Simulation summary

Calculations on Pb2Sc2O5 [C2/m] with GGA-PBEsol yield an atomic volume of 15 Å3/atom.
Calculations on NiPtBi3 [P21/m] (+1.5% uniaxial strain along [001]) with GGA-PBEsol yield an atomic volume of 23 Å3/atom.